First-principles data

CHGNet 0.3.0+D3(BJ) (machine-learned potential) gives a (110)-oriented surface of zinc-blende ZnSe (F-43m, No. 216) (8.0 Å thick film) a surface energy of 0.50 J/m². When the (110) surface of ZnSe (F-43m) is measured, the surface energy is 0.6 J/m² ((110) face, fracture energy, fracture experiments).